First-principles data

We ran r2SCAN on an O atom (bonded to 2 In and 1 Ga; 2.76 Å from the defect) at an O vacancy holding one H (charge +1; as H on metal; the missing O was bonded to 3 In and 1 Ga; nearest metals Ga at 1.9 Å, In at 2.5 Å, In at 2.5 Å, In at 2.6 Å and Ga at 3.3 Å) in low-density a-InGaZnO4 model with ρ = 5.53 g·cm⁻³ (remark: not checked against measurements; a learned potential made the glass; without the cell's charged background, about 0.2 eV higher per unit of positive charge; with the core hole its sign may differ) and found that its O 1s binding energy shift without final-state effects, relative to the O average in the defect-free film is 0.20 eV and its initial-state O 1s core-level binding energy shift relative to the same atom in the defect-free structure is 0.25 eV.
We ran r2SCAN with HSE06 band edges on a hydrogen substitutional on oxygen (HO) in orthorhombic hafnium dioxide (#29) (lattice site of multiplicity 4 and Wyckoff letter a, bonded to 4 Hf and 3 O, bond lengths averaging 2.33 Å) (remark: the carriers may be the host's own; such peaks were too low in GaN; this method missed its lab check on levels) and found that its emission maximum assuming radiative hole capture by a center of charge -1 is 3.35 eV.
We ran r2SCAN on vacancy-mediated magnesium diffusion on the copper sublattice in copper (path: the lowest for long-range travel) and found that its barrier height for migration is 0.81 eV.
We ran ωB97M-V/SMD//B3LYP-D4 with no outer waters on aqueous [SiO2(C6H4NO2)(OH)]²⁻ (distorted tetrahedral, singlet, ligand bound by 1 ring N; ligand, in any protonation state: picolinate) and found that its IAO charge on Si is 1.76 e, its intrinsic atomic orbital charge on the picolinate ligand is -0.66 e, its average oxo ligand charge (IAO) is -1.25 e, its sum of IAO atomic charges over the OH ligand is -0.59 e and its most positive IAO partial charge among the hydrogen atoms is 0.381 e.
When interstitial Cl in a non-crystalline In-Ga-Zn mixed oxide (In:Ga:Zn = 3:1:1 by moles of metal) (at a site hosting a chloride anion at q = -1, Cl coordinated to two In (2.66 Å, 2.77 Å), E_F = E_C, ½Cl2 reference) is calculated with HSE06 (remark: a learned potential made the glass; not checked against measurements; one site in one model; includes a lasting rearrangement of the glass), the formation energy in charge state -1 is -0.90 eV.
When gaseous SnH3(SH) (name: trihydrido(sulfanyl)tin) is calculated with B2GP-PLYP-D3(BJ)//ωB97X-D3(BJ) (remark: not checked against measurements), the IP_vert is 9.53 eV, the ionization energy (adiabatic) is 9.17 eV, the electron affinity (adiabatic) is 0.24 eV and the E(neutral) − E(anion) at the anion's equilibrium geometry is 1.62 eV.
We ran r2SCAN on orthorhombic antipolar ZrO2 (space group No. 61, Pbca) containing yttrium on 6.25% of its cation sites and charge-balancing oxygen vacancies on 1.56% of its O sites (polar-phase (001) in-plane lattice, ε_∥ = +2%, this phase in its lowest-energy epitaxial orientation, single quasirandom Zr30Y2O63 supercell) (remark: not checked against measurements) and found that its short lattice constant of the pseudocubic cell is 4.986 Å, its median of the three pseudocubic lattice parameters is 5.189 Å and its longest pseudocubic axis is 5.401 Å.
We ran ωB97X-D3(BJ) on the transition state of the gas-phase reaction Hf(CH3)2Cp2 + SiH(OSiH3)3 → HfH(CH3)Cp2 + Si(CH3)(OSiH3)3 (singlet path; second reactant: a molecular model of a hydride; surface modeled: silica) and found that its magnitude of ν_imag is 132 cm^-1, its length of the additional Hf-Si bond between the two reactants is 3.09 Å, its Mayer bond index of the additional Hf–Si bond joining the two reactants is 0.22 and its sum of Hirshfeld atomic charges Σq over the fragment from reactant 1 is 0.13 e.
When dmbd adsorbed on Ru(10-15) (dmbd: 2,3-dimethylbutadiene) is calculated with rev-vdW-DF2, the ΔE_ZPE,ads is -0.03 eV, the net QTAIM charge on the adsorbate is -0.37 e, the Δφ on adsorption at 1.35 nm² per adsorbate is -0.50 eV and the top harmonic vibrational frequency of the adsorbed species is 3075 cm^-1.
When the gas-phase reaction Ru(C6H6) + C6H5OH → RuH(OC6H5)(C6H6) (second reactant: a molecular model of a phenolic hydroxyl; surface modeled: an oxidised carbon mask, or a resist) is calculated with ωB97X-D3(BJ), the charge on the ruthenium centre in the product by Hirshfeld partitioning is 0.37 e.
We ran scalar-relativistic r2SCAN on an isolated system of one neutral krypton atom and one neutral lutetium atom (most stable electronic state found, E = 0 for the dissociated atoms) (remark: not checked against measurements) and found that its energy relative to the separated atoms at R = 3.75 Å is 0.016 eV.
We ran r2SCAN on HSE06 geometries on a vacant silicon site (VSi) in sinoite (disilicon dinitride oxide) (charge -1, spin 1/2, about C1 symmetry, nucleus: Si with 1 O at 1.63 Å and 3 N at 1.72 to 1.73 Å, 3.7 Å from the atom with the most spin) (remark: this charge is never the stable one; the isotropic part lacks core polarization) and found that its isotropic HFCC of ²⁹Si is 2.03 MHz and its anisotropic ²⁹Si hyperfine constant b (A∥ = a + 2b) is 0.24 MHz.
When Ni_i migration in orthorhombic molybdenum mononitride (#62) (b < c < a) is calculated with HSE06 on r2SCAN geometries (remark: not checked against measurements; the perfect host can distort, which makes this less sure; a hybrid on so coarse a k-mesh is unreliable in a metal), the migration energy along [010] is 2.40 eV.
When the reaction NH3* + F* → NH2* + HF* on Al/Ni-terminated NiAl(110) is calculated with RPBE//rev-vdW-DF2, the activation energy E_a (reference: reactants adsorbed separately) is 1.49 eV.
When an antimony substitutional on aluminum (SbAl) in cubic aluminium phosphide (in the q = +2 charge state) is calculated with PBEsol (partly with r2SCAN force constants) + T-matrix (remark: not checked against measurements; the defect's scattering is probably a little low; a weak resonance can come from the cell's size), the phonon-scattering resonance frequency f_res is 2.4 THz.
We ran ωB97M-V//ωB97X-D3(BJ) on the gas-phase dissociation Ru(C2Me2)(CO)4⁻ (in loosely held pieces) → Ru(C2Me2)(CO)3⁻ + CO (C2Me2: 2-butyne) (remark: not checked against measurements) and found that its energy change on dissociation at 0 K is 0.43 eV.